the reaction Al(CH3)3F* → Al(CH3)2F* + CH3* on Mo(111) was studied in RPBE//rev-vdW-DF2 (remark: no saddle, as the path falls straight to the products), where its top of the proposed energy profile, referenced to the adsorbed reactant equals 0.24 eV.